First-principles data

1. Cl₁₈LuNb₆Tl [R3]: r2SCAN energy of formation -1.7 eV/atom
2. PaPu₃S₈Tl₃ [R3̄m]: r²SCAN+rVV10 energy of formation -1.6 eV/atom
3. Fe4Pd15Sn [P4/mmm]: r2SCAN energy of formation -0.2 eV/atom
4. Ta3FeRu4 [Pmmm]: r2SCAN energy of formation -0.3 eV/atom
5. CsNb₂PS₁₀ [Pc]: r²SCAN+rVV10 energy of formation -0.9 eV/atom
6. CoPd2Se6 [C2/m]: r²SCAN+rVV10 energy of formation -0.3 eV/atom
7. AgS₄Y₆ [Cmcm]: r2SCAN energy of formation -1.7 eV/atom
8. BrI₈Np₂ [P1]: r²SCAN+rVV10 energy of formation -1.0 eV/atom
9. ErNaO₂ [R3̄m]: r2SCAN energy of formation -3.1 eV/atom
10. Ca₃Sc₃Te₈Y [R3̄m]: r²SCAN+rVV10 energy of formation -1.6 eV/atom
11. O₇P₂Sb [Pna2₁]: r2SCAN energy of formation -2.1 eV/atom
12. Br₆Fr₂Ta [Fm3̄m]: r²SCAN+rVV10 energy of formation -1.5 eV/atom
13. Ca₂PSb₂Sc₂ [I4/mmm]: r²SCAN+rVV10 energy of formation -1.2 eV/atom
14. CaHfO₆SnSr [F4̄3m]: r2SCAN energy of formation -3.0 eV/atom
15. F₇PaTl₃ [Cm]: r2SCAN energy of formation -2.9 eV/atom
16. AcClSe [Pnma]: r²SCAN+rVV10 energy of formation -2.7 eV/atom
17. Sr3Sc2(SeO3)6 [R-3c]: r2SCAN energy of formation -2.0 eV/atom
18. MnIrPt6 [C2/m]: r2SCAN energy of formation -0.2 eV/atom
19. Cl₆CsErMn [P312]: r²SCAN+U+rVV10 energy of formation -2.2 eV/atom
20. Al₂F₉In [P321]: r2SCAN energy of formation -3.5 eV/atom
21. MgIrGe [Pnma]: r2SCAN energy of formation -0.5 eV/atom
22. AuPd₆Sb₂ [C2/m]: r2SCAN energy of formation -0.3 eV/atom
23. CoSe₃U [Pnma]: r2SCAN energy of formation -1.0 eV/atom
24. Au₅Ca₆In [Cmmm]: r2SCAN energy of formation -0.8 eV/atom
25. Ho₂In [P6₃/mmc]: r2SCAN energy of formation -0.5 eV/atom
26. Pt₂ScSn₂V [Pmn2₁]: r2SCAN energy of formation -0.8 eV/atom
27. AgI₄LiNa₂ [Pmn2₁]: r²SCAN+rVV10 energy of formation -1.1 eV/atom
28. Ba5In5Si [P-6m2]: r2SCAN energy of formation -0.5 eV/atom
29. In₄PtRh [P4/mmm]: r2SCAN energy of formation -0.5 eV/atom
30. Ca₃N [P6₃/mcm]: r²SCAN+rVV10 energy of formation -0.7 eV/atom
31. FrSc₅Te₈ [C2/m]: r²SCAN+rVV10 energy of formation -1.5 eV/atom
32. Zr2Si [Pnma]: r2SCAN energy of formation -0.7 eV/atom; vs experiment: Zr2Si (I4/mcm): formation enthalpy = -210 kJ/mol (298 K)